{"formula": "lanthanum oxytelluride", "sg": "I4/mmm", "xc": "BLYP", "calculated band gap [eV]": 2.0}
{"formula": "wurtzite cadmium monosulfide", "sg": "P6₃mc", "xc": "MS2", "unit-cell parameter a [Å]": 4.157, "c [Å]": 6.749, "experiment": "a = 4.16, c = 6.76 Å (wurtzite, 300 K)"}